Computed values

Calculations on an O atom (neighbours Zn at 1.89 Å (which has 3 O), Zn at 1.99 Å (4 O), Zn at 2.09 Å (4 O), In at 2.17 Å (5 O); 2.84 Å from the defect) at an O vacancy holding one H (charge +1; as H on metal; the missing O was bonded to 1 In, 1 Ga and 1 Zn; nearest metals Ga at 1.8 Å, In at 2.1 Å, Zn at 2.4 Å, In at 3.2 Å and Zn at 3.3 Å) in amorphous In-Ga-Zn oxide (In:Ga:Zn = 4:2:3) with DFT (r2SCAN) (remark: not checked against measurements; a learned potential made the glass; without the cell's charged background, about 0.2 eV higher per unit of positive charge; with the core hole its sign may differ) yield an initial-state O 1s core-level binding energy shift relative to the O average in the defect-free film of 0.23 eV and a ΔEB(O 1s, initial state) with respect to the same site in the defect-free cell of 0.38 eV. With DFT (r2SCAN), we obtain for an O atom (of a hydroxyl; neighbours Ga at 1.88 Å (which has 4 O), Zn at 2.09 Å (5 O), Zn at 2.25 Å (5 O); H at 0.974 Å; 0.97 Å from the defect) at interstitial H (charge +1; as a hydroxyl; nearest metals Ga at 2.4 Å, Zn at 2.5 Å, Zn at 2.7 Å, Zn at 2.8 Å and Ga at 3.0 Å) in amorphous InGaZnO₄ (remark: not checked against measurements; a learned potential made the glass; without the cell's charged background, about 0.2 eV higher per unit of positive charge; with the core hole its sign may differ) an initial-state O 1s core-level binding energy shift relative to the O average in the defect-free film of 1.17 eV and a ΔEB(O 1s, initial state) with respect to the same site in the defect-free cell of 1.90 eV. With DFT (r2SCAN), we obtain for an O atom (bonded to 1 Ga and 2 Zn; to 1 Ga and 3 Zn without the defect; 2.66 Å from the defect) at interstitial H (charge +1; as a hydroxyl; nearest metals Ga at 2.4 Å, Ga at 2.6 Å, Zn at 2.6 Å, Zn at 2.6 Å and Zn at 2.6 Å) in amorphous oxide of Ga and Zn in the atomic ratio 1:1 (remark: not checked against measurements; a learned potential made the glass; includes a lasting rearrangement of the glass; without the cell's charged background, about 0.2 eV higher per unit of positive charge; with the core hole its sign may differ) an initial-state O 1s core-level binding energy shift relative to the O average in the defect-free film of -0.51 eV and a ΔEB(O 1s, initial state) with respect to the same site in the defect-free cell of -0.37 eV. Calculations on the model's only O atom bonded to two W and one Hf in the monoclinic HfO2(010) in a stack of monoclinic HfO2(010) between W(110) electrodes with PBEsol on r2SCAN geometries (remark: atoms' shifts narrowly missed their lab check; one small model of the interface; the shift's zero is unsure by a few tenths of an eV) yield an initial-state O 1s binding-energy shift (relative to the mean line 3 to 5.5 Å from the metal in the monoclinic HfO2(010)) of 0.39 eV. Calculations on an O atom (bonded to 1 In, 1 Ga and 2 Zn; 3.79 Å from the defect) at interstitial H (charge +1; as a hydroxyl; nearest metals Zn at 2.6 Å, Ga at 2.7 Å, Zn at 2.8 Å, Zn at 2.8 Å and In at 2.9 Å) in amorphous In-Ga-Zn-O (In:Ga:Zn = 5:1:6) with DFT (r2SCAN) (remark: not checked against measurements; a learned potential made the glass; without the cell's charged background, about 0.2 eV higher per unit of positive charge; with the core hole its sign may differ) yield an initial-state O 1s core-level binding energy shift relative to the O average in the defect-free film of 0.17 eV and a ΔEB(O 1s, initial state) with respect to the same site in the defect-free cell of 0.15 eV. With DFT (r2SCAN), we obtain for an O atom (neighbours Ga at 1.81 Å (which has 4 O), Ga at 1.90 Å (6 O), In at 2.02 Å (5 O); 2.5 Å from the defect) at an O vacancy holding one H (charge +1; as H on metal; the missing O was bonded to 2 In and 2 Ga; nearest metals Ga at 1.8 Å, Ga at 2.2 Å, In at 2.3 Å, In at 2.7 Å and Ga at 3.5 Å) in amorphous oxide of In and Ga in the atomic ratio 1:2 (remark: not checked against measurements; a learned potential made the glass; includes a lasting rearrangement of the glass; without the cell's charged background, about 0.2 eV higher per unit of positive charge; with the core hole its sign may differ) an initial-state O 1s core-level binding energy shift relative to the O average in the defect-free film of -0.28 eV and a ΔEB(O 1s, initial state) with respect to the same site in the defect-free cell of 0.50 eV. With DFT (r2SCAN), we obtain for an O atom (bonded to 4 In; 2.75 Å from the defect) at an O vacancy holding two H (charge +2; as one H on metal and a hydroxyl; the missing O was bonded to 3 In and 1 Zn; nearest metals Zn at 1.9 Å, In at 2.1 Å, In at 2.2 Å, In at 2.4 Å and In at 3.6 Å) in amorphous In-Ga-Zn oxide (In:Ga:Zn = 4:1:1) (remark: not checked against measurements; a learned potential made the glass; without the cell's charged background, about 0.2 eV higher per unit of positive charge; with the core hole its sign may differ) an initial-state O 1s core-level binding energy shift relative to the O average in the defect-free film of -0.27 eV and a ΔEB(O 1s, initial state) with respect to the same site in the defect-free cell of 0.05 eV. Calculations on an O atom (of a hydroxyl; neighbours In at 2.20 Å (which has 4 O), In at 2.50 Å (6 O), In at 2.52 Å (6 O); H at 0.993 Å; 0.99 Å from the defect) at interstitial H (charge -1; as a hydroxyl; nearest metals In at 2.3 Å, In at 2.6 Å, In at 2.7 Å, In at 2.8 Å and In at 3.0 Å) in amorphous In2O3 with DFT (r2SCAN) (remark: not checked against measurements; a learned potential made the glass; it may ionize in a larger cell; metals trap two of the electrons, and in HSE06 such forms are almost never as stable as charge +1; includes a lasting rearrangement of the glass; without the cell's charged background, about 0.2 eV higher per unit of positive charge; with the core hole its sign may differ) yield an initial-state O 1s core-level binding energy shift relative to the O average in the defect-free film of 0.52 eV and a ΔEB(O 1s, initial state) with respect to the same site in the defect-free cell of 0.47 eV. Calculations on an O atom (bonded to 2 In and 1 Zn; 3.15 Å from the defect) at an O vacancy (charge 0; the missing O was bonded to 3 In and 1 Zn; nearest metals Zn at 1.7 Å, In at 1.8 Å, In at 2.2 Å, In at 2.6 Å and Zn at 3.5 Å) in amorphous In-Ga-Zn-O (In:Ga:Zn = 2:1:1) with DFT (r2SCAN) (remark: not checked against measurements; a learned potential made the glass; with the core hole its sign may differ) yield an initial-state O 1s core-level binding energy shift relative to the O average in the defect-free film of -0.02 eV and a ΔEB(O 1s, initial state) with respect to the same site in the defect-free cell of 0.19 eV. With DFT (r2SCAN), we obtain for an O atom (bonded to 2 In and 1 Ga; to 3 In and 1 Ga without the defect; 3.80 Å from the defect) at interstitial H (charge -1; as a hydroxyl; nearest metals Ga at 2.5 Å, Ga at 2.5 Å, Ga at 2.5 Å, In at 2.5 Å and Ga at 3.1 Å) in amorphous oxide of In and Ga in the atomic ratio 1:1 (remark: not checked against measurements; a learned potential made the glass; metals trap two of the electrons, and in HSE06 such forms are almost never as stable as charge +1; includes a lasting rearrangement of the glass; without the cell's charged background, about 0.2 eV higher per unit of positive charge; with the core hole its sign may differ) an initial-state O 1s core-level binding energy shift relative to the O average in the defect-free film of -0.41 eV and a ΔEB(O 1s, initial state) with respect to the same site in the defect-free cell of -0.08 eV. With DFT (r2SCAN), we obtain for an O atom (bonded to 1 In, 1 Ga and 2 Zn; 3.16 Å from the defect) at an O vacancy holding one H (charge -1; as H on metal; the missing O was bonded to 2 In, 1 Ga and 1 Zn; nearest metals Ga at 1.9 Å, Zn at 1.9 Å, In at 2.1 Å, In at 2.3 Å and In at 3.7 Å) in amorphous In-Ga-Zn-O (In:Ga:Zn = 3:1:2) (remark: not checked against measurements; a learned potential made the glass; metals trap two of the electrons, and in HSE06 such forms are almost never as stable as charge +1; without the cell's charged background, about 0.2 eV higher per unit of positive charge; with the core hole its sign may differ) an initial-state O 1s core-level binding energy shift relative to the O average in the defect-free film of -0.34 eV and a ΔEB(O 1s, initial state) with respect to the same site in the defect-free cell of 0.03 eV. Calculations on an O atom (bonded to 3 In and 1 Ga; 3.28 Å from the defect) at an O vacancy holding one H (charge -1; as H on metal; the missing O was bonded to 2 In and 1 Ga; nearest metals In at 1.4 Å, In at 1.9 Å, Ga at 2.2 Å, In at 3.4 Å and In at 3.4 Å) in amorphous oxide of In and Ga in the atomic ratio 2:1 with DFT (r2SCAN) (remark: not checked against measurements; a learned potential made the glass; metals trap two of the electrons, and in HSE06 such forms are almost never as stable as charge +1; without the cell's charged background, about 0.2 eV higher per unit of positive charge; with the core hole its sign may differ) yield an initial-state O 1s core-level binding energy shift relative to the O average in the defect-free film of 0.13 eV and a ΔEB(O 1s, initial state) with respect to the same site in the defect-free cell of -0.11 eV.